Simulation summary

Task: estimate the vdW-DF-cx result for Ag4SiGeTe6 (No. 8) (remark: doubtful: it includes the strain energy of another functional's geometry).
Answer: formation energy referenced to the Imm2 phases of Ag2GeTe3 and Ag2SiTe3 -1.484 meV per atom